First-principles data

monoclinic SnPb$_{2}$BrF$_{5}$ [Cm] by r²SCAN, of the electrons alone, at long wavelengths -> double refraction 0.090, refr. index 2.034